DFT results

iridium monoboride (P-6m2) by r2SCAN → formation energy per atom -0.21 eV atom⁻¹
Ga3 Mn2 (P4/m), (121) surface plane by r2SCAN (remark: on (121), next to Mn) → kinetic barrier to dissociation of surface-bound H₂O with the r2SCAN meta-GGA 1.05 eV, H₂O dissociation barrier starting from the gas-phase molecule at the r2SCAN level 0.61 eV, E_TS(H₂O dissociation, r²SCAN) 0.61 eV
Ga1 In2 Te3 (C2/m), hydrogen in an interstitial position by r2SCAN+rVV10, against HSE06's band edges (remark: relaxed again to a volume 8% smaller than its try's) → donor ionisation energy (E_C − E_D) 0.65 eV, acceptor ionization energy 0.94 eV, depth ΔE of the deepest defect level from the closer of E_c and E_v 0.65 eV, E_f(H_i⁺, E_F = E_VBM) 0.63 eV
Be1 Fe1 Ir2 (Fm-3m) by r2SCAN → formation energy per atom -0.37 eV atom⁻¹
cubic hafnium tungstate by PBEsol (remark: with most of the surface rearranged) → percentage of total facet area from the dominant form in the equilibrium morphology 42 %, flatness of the equilibrium crystal habit 1, equilibrium crystal shape (ECS) elongation 1, degree of sphericity of the equilibrium crystal habit 0.95, 5 nm particle formation energy -2.436 eV atom⁻¹
skutterudite nickel triphosphide by r2SCAN → shear modulus 84 GPa, Young's modulus of elasticity 206 GPa
B1 Ni1 Pr1 (P4/nmm) by r2SCAN (remark: 4f moments left out) → net magnetization 0.00 μB/atom
Ac1 Li6 Sb3 (Immm) by r2SCAN+rVV10 → density 4.27 g/cm³, energy relative to the most stable decomposition products 142 meV/atom, cohesion energy 2.95 eV atom⁻¹
Fe7Co2 (P-3m1), (11-20) surface by r2SCAN → γ_surf 2.60 J/m^2
Cu26 Na3 (P4/mmm) by r2SCAN+rVV10 → weighted surface energy of the Wulff shape 0.64 J/m^2, percentage of total facet area from the dominant form in the equilibrium morphology 71 %, flatness of the equilibrium crystal habit 4.83, equilibrium crystal shape (ECS) elongation 1, degree of sphericity of the equilibrium crystal habit 0.63, 5 nm particle formation energy 0.159 eV atom⁻¹
Hg2 Pd5 Y1 (I4/mmm), (101) surface plane by LDA → γ_surf 1.58 J/m^2
Ni6Cu3GaSi2 (P-3m1) by r2SCAN → formation energy per atom -0.29 eV atom⁻¹
H2 Mg1 O4 Pt1 (P2₁/c) by r2SCAN → equilibrium crystal shape (ECS) elongation 1.14, flatness of the equilibrium crystal habit 1.05, weighted surface energy of the Wulff shape 1.54 J/m^2, 5 nm particle formation energy -1.337 eV atom⁻¹
Mg2 Na3 Nb1 O6 (C2/m) by PBEsol → formation energy per atom -2.41 eV atom⁻¹
ordered Cs₀.₅K₀.₅InF₃ (Pmn2₁) by HSE06 → calculated lowest direct bandgap 4.31 eV, calculated E_g (with SOC) 4.30 eV
Ba3(O2)7 (Amm2) by r2SCAN+rVV10 → shear modulus 13 GPa, Young's modulus of elasticity 35 GPa